DFT results

[PBEsol] (11-20) CuPt-ordered AlInP2 surface (space group No. 160), t_film = 8.1 Å: electron affinity (EA) = 4.12 eV